Computed values

formula & symmetry & functional & result \\
\hline
ScPd7 & Fm-3m & DFT (r2SCAN) & plasma frequency ω$_{p}$ 4.71 eV; Fermi velocity v$_{F}$ (rms) 3.79 ×10⁵ m/s; interconnect figure of merit ρλ 10.3 ×10⁻¹⁶ Ω m² \\
GaNi$_{5}$Sc$_{2}$B$_{2}$ & P4/mbm & DFT (r2SCAN) & plasma frequency ω$_{p}$ 3.71 eV; Fermi velocity v$_{F}$ (rms) 3.09 ×10⁵ m/s; interconnect figure of merit ρλ 12.1 ×10⁻¹⁶ Ω m²; minimum plasma frequency 3.07 eV; maximum plasma energy ħω_p 4.73 eV; resistivity–mean free path product along the best axis 8.48 ×10⁻¹⁶ Ω m² \\
GaRh$_{2}$NiSc$_{4}$ & R$\bar{3}$m & DFT (r2SCAN) & plasma frequency ω$_{p}$ 4.88 eV; Fermi velocity v$_{F}$ (rms) 5.40 ×10⁵ m/s; interconnect figure of merit ρλ 11.8 ×10⁻¹⁶ Ω m²; minimum plasma frequency 4.69 eV; maximum plasma energy ħω_p 4.97 eV; resistivity–mean free path product along the best axis 11.4 ×10⁻¹⁶ Ω m² \\
PtV$_{3}$Nb$_{2}$ & P6$_{3}$/mmc & DFT (r2SCAN) & plasma frequency ω$_{p}$ 3.15 eV; Fermi velocity v$_{F}$ (rms) 2.43 ×10⁵ m/s; interconnect figure of merit ρλ 13.6 ×10⁻¹⁶ Ω m²; minimum plasma frequency 2.82 eV; maximum plasma energy ħω_p 3.71 eV; resistivity–mean free path product along the best axis 10.2 ×10⁻¹⁶ Ω m² \\
Hf3Pd12Ga & P4/mmm & DFT (r2SCAN) & plasma frequency ω$_{p}$ 2.55 eV; Fermi velocity v$_{F}$ (rms) 5.66 ×10⁵ m/s; interconnect figure of merit ρλ 45.6 ×10⁻¹⁶ Ω m²; minimum plasma frequency 1.85 eV; maximum plasma energy ħω_p 2.84 eV; resistivity–mean free path product along the best axis 35.8 ×10⁻¹⁶ Ω m² \\
Rh$_{2}$NiMn & P4/mmm & DFT (r2SCAN) & plasma frequency ω$_{p}$ 4.60 eV; Fermi velocity v$_{F}$ (rms) 3.42 ×10⁵ m/s; interconnect figure of merit ρλ 8.80 ×10⁻¹⁶ Ω m²; minimum plasma frequency 4.57 eV; maximum plasma energy ħω_p 4.61 eV; resistivity–mean free path product along the best axis 8.61 ×10⁻¹⁶ Ω m² \\
Sn$_{2}$Rh$_{3}$Ac & P6/mmm & DFT (r2SCAN) & plasma frequency ω$_{p}$ 4.23 eV; Fermi velocity v$_{F}$ (rms) 6.46 ×10⁵ m/s; interconnect figure of merit ρλ 20.3 ×10⁻¹⁶ Ω m²; minimum plasma frequency 2.45 eV; maximum plasma energy ħω_p 6.45 eV; resistivity–mean free path product along the best axis 9.86 ×10⁻¹⁶ Ω m² \\
Pt$_{2}$IrMg$_{3}$Y$_{3}$ & P$\bar{6}$2m & DFT (r2SCAN) & plasma frequency ω$_{p}$ 3.05 eV; Fermi velocity v$_{F}$ (rms) 3.57 ×10⁵ m/s; interconnect figure of merit ρλ 20.1 ×10⁻¹⁶ Ω m²; minimum plasma frequency 2.41 eV; maximum plasma energy ħω_p 4.04 eV; resistivity–mean free path product along the best axis 10.6 ×10⁻¹⁶ Ω m² \\